According to rev-vdW-DF2 with spin-orbit coupling, the SnSe₂/Al₂Se₃ heterobilayer with polar α-In₂Se₃-type Al₂Se₃ (1×1 on 1×1 unit cells, polar layer strained to match, value with its dipole toward SnSe₂ minus value with it pointing away) (remark: not checked against measurements; rough, as the gap is nearly or fully closed) has a variation of the conduction band offset (CBO), taken as SnSe₂ minus the polar layer of -1.591 eV and a change in the average electrostatic potential at the SnSe₂ atoms relative to that at the polar-layer atoms of 1.411 V.